- clean amorphous InGaZnO4 surface, surface Ga atom (bonded to 3 O, and to N of the adsorbate; 1.9 Å below the adsorbate-free surface's top heavy atom) beside reacted Ti(NMe2)4 (split into C6H18N3Ti (on O and Zn) and C2H6N (on Ga)), adsorption density 0.86 nm⁻²: r2SCAN ΔSCF on r2SCAN+rVV10 geometries (remark: its lab check passed, but had no case like this; one small patch, and a learned potential made the glass; its calibration, in a metal, may not carry over; other products may be lower) core-level Ga 2p3/2 binding energy (from the vacuum level of the adsorbate-free surface, calibrated to one measured line) 1122.76 eV
- surface dissociation step NHNH(ad) → 2 NH(ad) on ruthenium(0001): harmonic transition-state theory on rev-vdW-DF2 (remark: this method missed its lab check on barriers) log10 of the forward rate constant in s⁻¹ (200 °C) 6.7, log10 of the forward rate constant in s⁻¹ (300 °C) 7.9, log10 of the forward rate constant in s⁻¹ (400 °C) 8.7, log10 of the backward rate constant in s⁻¹ (300 °C, per site at unit coverages) -12.1, log10 of the reaction probability per collision from the gas (300 °C) 0.0
- amorphous SiO2 surface with an OH density of 4.1 nm⁻², reaction [C2H3O2]* + Ti(NMe2)4 → NMe2* + [C2H3O2]Ti(NMe2)3 (Ti(NMe2)4 = tetrakis(dimethylamido)titanium) at a full inhibitor layer of acetic acid (bound by AcOH + OH* → C2H3O2* + H2O; 3.4 per nm²), A = 1.45 nm² per cell: optB88-vdW//r2SCAN+rVV10 (remark: not checked against measurements; from a constrained structure, not a true saddle; one patch of a glass that a learned potential made; the slab has a lower form) transition-state energy (relative to the separated reactants) -0.25 eV, activation barrier (from the adsorbed state) 0.73 eV
- F-43m InP host with selenium incorporated at 3.12% of the phosphorus lattice positions (6.1×10²⁰ cm⁻³), neutral dopants in a periodic supercell, lattice constants fixed at the undoped r2SCAN+rVV10 values, without SOC: TASK on r2SCAN geometries (remark: the same calculation in HSE06 missed its lab check; the sampled k-points may miss some valleys) rise of the absorption edge (undoped host with as many electrons in jellium) 0.792 eV, optical effective mass (undoped host with as many electrons in jellium) 0.281 m_e, unscreened plasma energy (undoped host with as many electrons in jellium) 1.73 eV
- LaF3 (0001) surface, reaction La* + 3 F* + iPrOH(g) → La vacancy + LaF2(OiPr)(g) + HF(g) at a top La atom (originally bonded to 9 F), surface area of 1.33 nm² per cell: HSE06-D3(BJ)//r2SCAN+rVV10 (remark: r2SCAN+rVV10 missed its lab check on which materials etch) overall reaction energy per atom removed 6.45 eV
- rutile TiO2 with 2 Al for Ti and 1 O vacancy in 8 formula units, lowest arrangement found, (101) film strained 50% of the way to the lattice of SnO2, space group P1, the ideal rutile cell's axes: r2SCAN+rVV10 (remark: not checked against measurements; the cell is polar, so this may be a frozen ferroelectric's response; undoped rutile TiO2 comes out much too soft; includes local shifts around the defects) ionic polarization from formal charges 16.3 μC/cm²
- baddeleyite-type hafnium oxide, Ti interstitial (Ti_i), charge -1, spin 1/2, about C1 symmetry, nucleus: Hf with 7 O at 2.10 to 2.30 Å and 1 Ti at 2.51 Å, 2.51 Å from the atom with the most spin: hybrid DFT (HSE06) (remark: hardly checked against measurements for such a metal; the orbital term is left out, and may be large; the isotropic part lacks core polarization) isotropic ¹⁷⁷Hf hyperfine coupling a -5.97 MHz, axial ¹⁷⁷Hf hyperfine coupling b (A∥ = a + 2b) 3.20 MHz
- H transfer from adsorbed CH3CH2OH to adsorbed acac, giving Hacac* + CH3CH2O*, on Co(0001), Hacac: acetylacetone (enol), acac: acetylacetonate: RPBE//rev-vdW-DF2 activation barrier from the separately adsorbed reactants 0.52 eV
- 3-atom Mo cluster on bare Si0.5Ge0.5(100), with buckled dimers (p(2×2)), before reaction with the surface: rev-vdW-DF2 (remark: the same calculation in r2SCAN+rVV10 missed its lab check; an atom lies within the surface; may include a change of the surface itself; rests on an intact structure that is metastable against reacting with the surface; the flat form isn't level) energy of the heaped or upright form less the flat-lying form -0.45 eV
- lone Ru adatom on the W-alloyed Mo(110) surface, with W in 25% of top-layer sites: DFT-PBEsol (remark: the same calculation in r2SCAN+rVV10 missed its lab check on metal adatoms; the added element's arrangement is assumed) adsorption energy from the free atom (negative if bound) -7.353 eV
- NiI2 on Ni/Si-terminated NiSi(111): rev-vdW-DF2 (remark: this method missed its lab check; some starts fell apart, so it may be short-lived) adsorption energy (negative if bound) -4.26 eV, formation energy (against Ni(s), HI(g) and H2(g)) -3.38 eV
- bare anatase TiO2(101), etch step *TiBr + HBr(g) → *TiBr-Br + H (on 1 O) (HBr splitting its H-Br bond; once the site has reacted with 1 HBr), 1.16 nm² cell: RPBE//r2SCAN+rVV10 (remark: not checked against measurements) adsorption energy before reaction (negative if bound) -0.08 eV
- gas-phase dissociative ionization e⁻ + V(O)Me → VO⁺ + CH3 + 2 e⁻: B2GP-PLYP-D3(BJ)//ωB97X-D3(BJ) (remark: not checked against measurements) thermochemical threshold energy at 0 K 9.47 eV
- H/Si(001)-(2×1) (fully covered apart from the reacting sites), band of the Si-H stretch of SiH bonded to Ge and two Si (one mode per cell) at the reacting site after the step Cl* + H* → HCl(g) (with one atom from each of two neighbouring top atoms that aren't dimerised (SiH-Cl and GeH-H); each site atom also has an outer H), in-plane cell area of 2.4 nm²: r2SCAN+rVV10 (remark: the product may have lower forms) harmonic wavenumber 2159 cm-1, anharmonic wavenumber (Morse estimate) 2078 cm-1, harmonic wavenumber with D in place of H 1553 cm-1
- Zr5Sn3N (P63/mcm), at the r2SCAN equilibrium geometry: r2SCAN+SOC + Boltzmann transport with a constant mean free path (remark: the same calculation in r2SCAN missed its lab check) ordinary weak-field Hall coefficient at 295 K (negative if electron-like) (field along a) 4.34 ×10⁻¹⁰ m³/C, ordinary weak-field Hall coefficient at 295 K (negative if electron-like) (field along c) 11.4 ×10⁻¹⁰ m³/C, ordinary weak-field Hall coefficient at 295 K (negative if electron-like) (averaged over directions) 6.70 ×10⁻¹⁰ m³/C
- dangling bond on a Si atom back-bonded to three Si atoms, with F added, near the interface between Al2O3 and Si(001), in the silicon layer, 0.6 Å away from interface 2 with Al2O3, bottom (001) face: DFT (r2SCAN) (remark: one site in one model; the site was built around H, so may be tight; a lower structure may be missing; not checked against measurements) binding energy (positive if bound) relative to interstitial F 8.0 Å into the Si (Fermi level at the VBM of Si) 2.77 eV, binding energy (positive if bound) relative to interstitial F 8.0 Å into the Si (Fermi level at mid-gap of Si) 3.15 eV, binding energy (positive if bound) relative to interstitial F 8.0 Å into the Si (Fermi level at the CBM of Si) 2.89 eV